DFT results

According to HSE06, the (001) facet of Nb9Ta2 in C2/m (slab thickness = 12.4 Å) has an electron work function of 3.84 eV. At the PBEsol level, FeSeS in P213 (remark: without LO-TO splitting) shows a highest optical phonon frequency at Γ of 383 cm-1.